| Formula | System | Functional | Remark | Change in ideal work of separation per segregant atom, Rice-Wang thermodynamic model, segregant remaining at its as-fractured site (negative if embrittling) [eV] |
|---|---|---|---|---|
| NiAl (CsCl prototype), Σ5 (310)[001] symmetric tilt GB, Zn on Al site | one segregated atom for every 0.78 nm² of boundary | RPBE | not checked against measurements | 0.10 |